Compound & Symmetry & System & Theory & D(E) averaged from about 0.2 eV below to about 0.2 eV above E$_F$ [states/eV per atom] \\
\hline
Ni$_3$Zn$_3$GaSb & Amm2 & +1.2% isotropic strain within the (001) plane & LAK & 0.378 \\